Compound; Symmetry; Functional; Result
LaPd; Cmcm, orthorhombic; r2SCAN; "rms vibrational amplitude of lanthanum along a single axis at T = 298 K 0.120 Å; rms vibrational amplitude of palladium along a single axis at T = 298 K 0.132 Å"
BiZnInS4; Imma; r2SCAN; "rms vibrational amplitude of bismuth along a single axis at T = 298 K 0.113 Å; rms vibrational amplitude of zinc along a single axis at T = 298 K 0.114 Å; rms vibrational amplitude of indium along a single axis at T = 298 K 0.113 Å; rms vibrational amplitude of sulfur along a single axis at T = 298 K 0.100 Å"
Ca2LaRuO6; Pc; r2SCAN; "rms vibrational amplitude of calcium along a single axis at T = 298 K 0.084 Å; rms vibrational amplitude of lanthanum along a single axis at T = 298 K 0.080 Å; rms vibrational amplitude of ruthenium along a single axis at T = 298 K 0.058 Å; rms vibrational amplitude of oxygen along a single axis at T = 298 K 0.091 Å"
Sr2BiVO6; Cmc2_1, orthorhombic; r2SCAN; "rms vibrational amplitude of strontium along a single axis at T = 298 K 0.101 Å; rms vibrational amplitude of bismuth along a single axis at T = 298 K 0.088 Å; rms vibrational amplitude of vanadium along a single axis at T = 298 K 0.088 Å; rms vibrational amplitude of oxygen along a single axis at T = 298 K 0.115 Å"
LiZnPSe4; I-4, tetragonal; r2SCAN+rVV10; "rms vibrational amplitude of lithium along a single axis at T = 298 K 0.163 Å; rms vibrational amplitude of zinc along a single axis at T = 298 K 0.131 Å; rms vibrational amplitude of phosphorus along a single axis at T = 298 K 0.108 Å; rms vibrational amplitude of selenium along a single axis at T = 298 K 0.129 Å"
KSbO3-type La3Ir3O11; -; r2SCAN; "rms vibrational amplitude of lanthanum along a single axis at T = 298 K 0.077 Å; rms vibrational amplitude of iridium along a single axis at T = 298 K 0.055 Å; rms vibrational amplitude of oxygen along a single axis at T = 298 K 0.080 Å"
Fe3Co4Ge2; P-3m1, trigonal; r2SCAN; "rms vibrational amplitude of iron along a single axis at T = 298 K 0.064 Å; rms vibrational amplitude of cobalt along a single axis at T = 298 K 0.065 Å; rms vibrational amplitude of germanium along a single axis at T = 298 K 0.066 Å"
EuHgSn; P6_3mc, hexagonal; r2SCAN; "rms vibrational amplitude of europium along a single axis at T = 298 K 0.111 Å; rms vibrational amplitude of mercury along a single axis at T = 298 K 0.125 Å; rms vibrational amplitude of tin along a single axis at T = 298 K 0.101 Å"
Ba5Pt2O9; P321, trigonal; r2SCAN; "rms vibrational amplitude of barium along a single axis at T = 298 K 0.094 Å; rms vibrational amplitude of platinum along a single axis at T = 298 K 0.066 Å; rms vibrational amplitude of oxygen along a single axis at T = 298 K 0.095 Å"
SrBOF3; P2_1/c, monoclinic; r2SCAN; "rms vibrational amplitude of strontium along a single axis at T = 298 K 0.098 Å; rms vibrational amplitude of boron along a single axis at T = 298 K 0.087 Å; rms vibrational amplitude of oxygen along a single axis at T = 298 K 0.100 Å; rms vibrational amplitude of fluorine along a single axis at T = 298 K 0.112 Å"
Mg2V2O7; C2/c, monoclinic; r2SCAN; "rms vibrational amplitude of magnesium along a single axis at T = 298 K 0.090 Å; rms vibrational amplitude of vanadium along a single axis at T = 298 K 0.086 Å; rms vibrational amplitude of oxygen along a single axis at T = 298 K 0.118 Å"
Ca4SbPO; I4mm; r2SCAN; "rms vibrational amplitude of calcium along a single axis at T = 298 K 0.108 Å; rms vibrational amplitude of antimony along a single axis at T = 298 K 0.087 Å; rms vibrational amplitude of phosphorus along a single axis at T = 298 K 0.096 Å; rms vibrational amplitude of oxygen along a single axis at T = 298 K 0.088 Å"
lizardite (Mg3Si2O5(OH)4); P31m, trigonal; r2SCAN+rVV10; "rms vibrational amplitude of magnesium along a single axis at T = 298 K 0.081 Å; rms vibrational amplitude of hydrogen along a single axis at T = 298 K 0.165 Å; rms vibrational amplitude of silicon along a single axis at T = 298 K 0.068 Å; rms vibrational amplitude of oxygen along a single axis at T = 298 K 0.085 Å"
Nb2MoO6; P2/c, monoclinic; r2SCAN+U; "rms vibrational amplitude of niobium along a single axis at T = 298 K 0.067 Å; rms vibrational amplitude of molybdenum along a single axis at T = 298 K 0.057 Å; rms vibrational amplitude of oxygen along a single axis at T = 298 K 0.074 Å"
KNO3 phase IV; Pnma; r2SCAN; "rms vibrational amplitude of potassium along a single axis at T = 298 K 0.146 Å; rms vibrational amplitude of nitrogen along a single axis at T = 298 K 0.133 Å; rms vibrational amplitude of oxygen along a single axis at T = 298 K 0.164 Å"
CuMgCoF6; C2/c, monoclinic; r2SCAN+U; "rms vibrational amplitude of copper along a single axis at T = 298 K 0.082 Å; rms vibrational amplitude of magnesium along a single axis at T = 298 K 0.089 Å; rms vibrational amplitude of cobalt along a single axis at T = 298 K 0.088 Å; rms vibrational amplitude of fluorine along a single axis at T = 298 K 0.103 Å"